r²SCANh predicts that Zr8O8TeSe7 in R3 has a calculated electronic band gap Eg with SOC included of 2.59 eV, a mass per unit volume of 6.33 g/cm^3 and an energy above the lowest-energy combination of other phases of 69 meV atom⁻¹.
r²SCANh gives Bi6TmLa17O36 in P1, #1 (remark: 4f levels left out) a calculated electronic band gap Eg with SOC included of 3.50 eV.
HSE06 hybrid DFT gives Nb4Ta3Ag8SbO24 in I4/mmm, #139 a calculated electronic band gap Eg with SOC included of 2.81 eV, a mass per unit volume of 7.70 g/cm^3 and an energy above the lowest-energy combination of other phases of 51 meV atom⁻¹.
r²SCANh predicts that Al12CuAg11Se12S12 in P1, #1 has a calculated electronic band gap Eg with SOC included of 2.59 eV, a mass per unit volume of 4.46 g/cm^3 and an energy above the lowest-energy combination of other phases of 9 meV atom⁻¹.